Computed values

[PBEsol on HSE06 geometries] diamond cubic Si, Os interstitial defect, charge 0, spin 1, about Td symmetry, nucleus: Si with 4 Si at 2.36 Å, 6.08 Å from the atom with the most spin, mean of 24 alike: net spin on the atom (in its Voronoi cell) = 0.006 electrons